Calculated properties

r2SCAN meta-GGA predicts that a (100) thin film of Ge1 Mo2 Si1 (thickness of about 10 Å, with substitution of the outermost Mo by Nb) has a calculated energy gap of 0.00 eV.